Calculated properties

Calculations on Bi8 O28 Pt1 Si7 in P1, no. 1 with DFT-r2SCAN (remark: the magnetic order is undecided) yield a largest local moment of 0.58 μB, a saturation magnetization of 0.04 T and a min(E_non-FM) − E_FM of 0.0 meV per magnetic atom.
With r2SCANh, we obtain for B1 Ga24 In7 N32 in P-43m, no. 215 a total magnetic moment per atom of 0.00 μB per atom.
Calculations on a (112) slab of nickel scandium oxide NiSc4O8 in Cmmm, no. 65 (no spin) with r2SCAN+U+rVV10 yield a surface energy of 0.50 J/m2.
With DFT-r2SCAN, we obtain for CuVO3 in C2/c a computed band gap of 1.19 eV.